First-principles data

compound, space group, system, functional, remark, result
cyclo[CH2CH2CH2CH2CHCH] adsorbed on N/Ti-terminated TiN(100), -, -, detailed balance with unit sticking on optB88-vdW//rev-vdW-DF2, the same calculation in rev-vdW-DF2 missed its lab check on binding energies, log10 of the desorption rate constant in s⁻¹ (200 °C) 8.4; log10 of the desorption rate constant in s⁻¹ (300 °C) 9.7; log10 of the desorption rate constant in s⁻¹ (400 °C) 10.6
unsupported 5-cation-layer Hf0.5Zr0.5O2 (100) slab cleaved from the centrosymmetric orthorhombic Pbcn phase, -, "4.9 x 5.7 x 5.2 Å reference cell for hkl, interleaved Hf and Zr planes, uncovered surfaces", r²SCAN+rVV10, the same calculation in HSE06 missed its lab check; the k-mesh can miss a band edge, "ionisation energy (from the bulk band edge, mean of both faces) 7.94 eV"
gaseous MoFCl, -, name: chlorofluoromolybdenum, binary-encounter-Bethe (BEB) theory on Hartree-Fock orbitals with an ωB97M-V threshold, not checked against measurements; Hartree-Fock's electronic state may differ from DFT's, total electron-impact ionization cross section at 10 eV 0.0894 Å²; total electron-impact ionization cross section at 12 eV 0.328 Å²; total electron-impact ionization cross section at 15 eV 1.30 Å²; total electron-impact ionization cross section at 20 eV 3.23 Å²; total electron-impact ionization cross section at 30 eV 5.86 Å²; total electron-impact ionization cross section at 50 eV 8.02 Å²
AlN (aluminium nitride), -, "vacancy–B complex (VAl–BAl), charge 0, spin 3/2, about C1 symmetry, nucleus: Al with 4 N at 1.86 to 1.93 Å, 3.57 Å from the atom with the most spin", DD-PBE0 on HSE06 geometries, the isotropic part lacks core polarization, isotropic ²⁷Al hyperfine coupling a -8.69 MHz; axial ²⁷Al hyperfine coupling b (A∥ = a + 2b) 0.38 MHz
m-hafnium dioxide, -, "S substitutional on O (SO), charge -1, spin 1/2, on the O site with 3 Hf at a mean 2.08 Å, about C1 symmetry, nucleus: O with 3 Hf at 2.02 to 2.15 Å, 2.15 Å from the atom with the most spin", HSE06 hybrid DFT, -, principal ¹⁷O hyperfine value (smallest in size) -0.37 MHz; principal ¹⁷O hyperfine value (middle in size) 0.45 MHz; principal ¹⁷O hyperfine value (largest in size) -7.19 MHz; core-polarization part of the isotropic ¹⁷O hyperfine coupling 0.73 MHz
Ni + Se system (two neutral atoms in free space), -, "lowest state found, E(AB) − E(A) − E(B)", scalar-relativistic CCSD(T), not checked against measurements, interaction energy (0.25 Å apart) 9767.0 eV; interaction energy (0.8 Å apart) 284.7 eV; interaction energy (0.9 Å apart) 164.6 eV; interaction energy (1 Å apart) 96.71 eV; interaction energy (1.1 Å apart) 58.24 eV; interaction energy (1.2 Å apart) 34.79 eV
interstitial O in amorphous InGaZnO4 of low density (4.75 g/cm³), -, "at a site where it rests at charge 0 as a peroxide ion, with O bonded to Zn at 1.96 Å, Ga at 2.13 Å, and O bonded to Zn at 2.02 Å, In at 2.16 Å", HSE06 hybrid DFT, "a learned potential made the glass; not checked against measurements, and a related check on crystals missed; a single hole may be bound too weakly; one site in one model", effective correlation energy U 0.23 eV
a-Al2O3 with a surface OH coverage of 7.2 per nm², -, "MoCl5 adsorbed on a full inhibitor layer of butyltrihydroxysilane (bound by Si(nBu)(OH)3 + OH* → SiC4H11O3* + H2O; 3.6 per nm²), less one molecule per cell,, 1.11 nm² of surface per supercell", transition-state theory on rev-vdW-DF2//r²SCAN+rVV10, not checked against measurements; one patch of a glass that a learned potential made; the reference layer relaxed to a lower form; the slab has a lower form; with estimated vibrations, Arrhenius activation energy of molecular desorption (400 °C) 1.06 eV; log10 of the rate constant of molecular desorption in s⁻¹ (250 °C) 6.8; log10 of the rate constant of molecular desorption in s⁻¹ (400 °C) 9.1; log10 of the rate constant of molecular desorption in s⁻¹ (550 °C) 10.6
gaseous Mn(O2CH)2, -, name: bis(formato)manganese, r²SCAN-D4//ωB97X-D3(BJ), not checked against measurements, vertical ionization energy 9.61 eV; adiabatic ionization energy 8.27 eV
reaction Rh(MeCp)(chd)* → Rh(cyclo[CH2CHCHCHCHCH])(MeCp)* + H* on Rh(211), -, "chd: 1,3-cyclohexadiene", harmonic transition-state theory on rev-vdW-DF2, this method missed its lab check on barriers; a bond is so stretched that an adsorbate may be little more than its pieces; DFT didn't follow the whole path, "log10 of the backward rate constant in s⁻¹ (300 °C, per site at unit coverages) -6.7"
Ru + Xe system (two neutral atoms in free space), -, "lowest state identified, atoms colliding head-on, vs. initial relative kinetic energy", scalar-relativistic LDA, not checked against measurements, distance of closest approach (at 1000 eV) 0.715 Å; distance of closest approach (at 3000 eV) 0.516 Å
RuH(PF2)2(PF3)2* fragmentation step giving RuH(PF2)(PF3)2* + PF2* on an Ru(0001) slab, -, -, rev-vdW-DF2, this method puts whole depositions too far uphill; a bond is so stretched that an adsorbate may be little more than its pieces, reaction energy (each species adsorbed separately) -0.11 eV
α-quartz SiO2, P3221, "C on O's site next to C on Si's site, charge +1, spin 1/2, about C1 symmetry, nucleus: Si with 4 O at 1.59 to 1.70 Å, 4.01 Å from the atom with the most spin", HSE06 hybrid DFT, -, net spin on the atom (in its Voronoi cell) 0.003 electrons; net s spin on the atom (in its PAW sphere) 0.001 electrons; net p spin on the atom (in its PAW sphere) 0.001 electrons; net d spin on the atom (in its PAW sphere) 0.001 electrons
scission by aqueous OH⁻ of the Ge–N bond in a Ge(OH)3-NH2 cluster modeling the oxidized surface of germanium nitride, -, "3 additional explicit water molecules, 1 M etchant, associative mechanism", ωB97M-V/C-PCM//B3LYP-D4, this method missed its lab check, "Gibbs energy of the reactant complex relative to the separated reactants (25 °C) -4.6 kJ/mol; Gibbs energy of the first transition state relative to the separated reactants (Ge-O forms and H transfer, 25 °C) 20.2 kJ/mol; Gibbs energy of the first intermediate relative to the separated reactants (adduct, 25 °C) -11.6 kJ/mol; Gibbs energy of the second transition state relative to the separated reactants (H transfer, 25 °C) 7.8 kJ/mol; Gibbs energy of the second intermediate relative to the separated reactants (adduct, 25 °C) -6.1 kJ/mol; Gibbs energy of the third transition state relative to the separated reactants (H transfer, 25 °C) -4.0 kJ/mol"
"zinc-blende SiC (3C, F-43m) with 3.12% In substitution on the C sublattice (1.5×10²¹ dopants/cm³)", -, "periodic dopants in charge state q = 0, undoped lattice parameters from r2SCAN, w/o SOC", TASK on r²SCAN geometries, not checked against measurements, calculated mean energy of the minority-spin In p level in the gap (above the valence band edge) 1.93 eV; calculated bottom of the minority-spin In p level in the gap (above the valence band edge) 1.55 eV; calculated top of the minority-spin In p level in the gap (above the valence band edge) 2.24 eV; filling of the minority-spin In p level in the gap 66 %; share on In of the minority-spin In p level in the gap 31 %
Co solute at the bcc W Σ7 (321)[-111] STGB, -, "taking the place of tungsten atoms, 2.66 solute atoms per square nanometre", r2SCAN meta-GGA, the functionals differ on the solute's moment, magnetic moment of the Co solute 1.32 μB
gas-phase dissociative electron attachment e⁻ + GaCl(NEtMe) → GaCl + NEtMe⁻, -, -, ωB97M-V//ωB97X-D3(BJ), not checked against measurements, thermochemical threshold energy at 0 K 0.16 eV
single Hf adatom on suspended graphene with a six-atom vacancy formed by removing one hexagonal ring, -, at its final position after adsorption, r²SCAN+rVV10, this method missed its lab check, distance from the sheet's mid-plane 0.00 Å
"wurtzite AlN with Y on 16.7% of the cation sites, with the dopants filling whole columns along c", -, "stress-free, Al40Y8N48 cell, single domain", r²SCAN+rVV10, -, clamped-ion piezoelectric constant e33 -0.46 C/m²; internal-strain part of the piezoelectric constant e33 2.15 C/m²; clamped-ion elastic constant C33 422 GPa
"rhodium cluster containing 5 atoms, supported on copper(100)", -, most stable isomer not lying flat on the surface, r²SCAN+rVV10, -, shortest Rh-Rh distance within the cluster 2.54 Å; shortest distance to a surface Cu atom 2.50 Å; net Bader charge on the cluster -0.54 e; net Hirshfeld spin moment on the cluster 5.7 μB; adhesion energy against the free cluster frozen in this shape (positive if bound) 10.77 eV
anatase cell of 8 TiO2 units with yttrium replacing 1 of the titanium atoms and 1 Li in the interstices, -, "stress-free P1 cell, most stable atomic arrangement found, axes from the ideal anatase lattice (a ≤ b), evaluated for a single domain at 0 K with strain clamped", r²SCAN+rVV10 with PBEsol's Born charges and ε∞, "this method missed its lab check; functionals give different space groups; seems to include a switch that may be irreversible; the cell is polar, so this may be a frozen ferroelectric's response", "permittivity between fields of ±1 MV/cm (along b) 107; polarization induced by 1 MV/cm (along b, in the stiffer sense) 6.10 μC/cm²; energy density stored at 1 MV/cm (along b, in the stiffer sense) 2.99 J/cm³; polarization induced by 1 MV/cm (along b, in the softer sense) 12.64 μC/cm²; energy density stored at 1 MV/cm (along b, in the softer sense) 3.17 J/cm³"
Al lattice-matched in-plane to an Ir(110) substrate, -, -, RPBE, the same calculation in r2SCAN+rVV10 missed its lab check on wetting, "energy per atom to add monolayer 1 from the unstrained bulk metal (negative if it wets) -1.97 eV; energy per atom to add monolayer 2 from the unstrained bulk metal -0.16 eV; energy per atom to add monolayer 3 from the unstrained bulk metal -0.22 eV; change in surface energy from the first monolayer, against the bulk metal -2.95 J/m²; binding energy per atom of the first monolayer against free atoms (positive if bound) 5.13 eV; energy per atom to bury the first monolayer under the substrate's top layer 0.42 eV"
a-Ta2O5 with a surface OH coverage of 4.7 per nm², -, "reaction C5H13O2Si* + H* → C3H8 + C2H6O2Si* at a full inhibitor layer of trimethoxy(propyl)silane (bound by Si(nPr)(OMe)3 + H* → SiC5H13O2* + CH4O; 1.6 per nm²), 1.27 nm² of surface per supercell", HSE06-D3(BJ)//r²SCAN+rVV10, r2SCAN+rVV10 missed its lab check on layers' densities and losses; one patch of a glass that a learned potential made; the gaseous product is hardly bound there; the slab has a lower form, reaction energy (to the adsorbed products) 1.36 eV
CH2CHNCH2(ads) on NiSi2(111) with Si termination, -, -, optB88-vdW//rev-vdW-DF2, the same calculation in rev-vdW-DF2 missed its lab check, "adsorption energy (negative if bound) -1.96 eV; formation energy (against CH4(g), NH3(g) and H2(g)) 2.96 eV"